DFT results

At the rev-vdW-DF2 level, O2 adsorbed on Rh(111) with a precoverage of 6.0 CO nm⁻² (lateral cell area: 1.01 nm²) shows a nearest surface Rh distance from adsorbate O of 1.97 angstrom and an O–O bond length in the adsorbate of 1.41 angstrom.